Calculated properties

1. thermal ALD of NiSi on the Ni/Si-terminated NiSi(010) surface (axes b < a < c), with Ni(N,N,N′,N′-tetramethylethylenediamine)Cl₂ as the first and SiH₃Cl as the second reactant, doses: 10 Pa for 2 s then 100 Pa for 10 s, with 5 s purges, tmeda: tetramethylethylenediamine: a mean-field microkinetic model on optB88-vdW//rev-vdW-DF2 (worse than guessing on published processes) (remark: this model missed its lab check; growth from the precursor alone may be false; the model has no sink for the precursor's carbon, so any that stays limits growth; some by-products' volatility is assumed; saturation is unsure, as dense layers rebuild the surface; self-limited growth, off the film's composition; the amount may depend on the film's assumed reach) net Ni deposition per ALD cycle at 400 °C 29 atoms/nm², net Si deposition per ALD cycle at 400 °C 57 atoms/nm²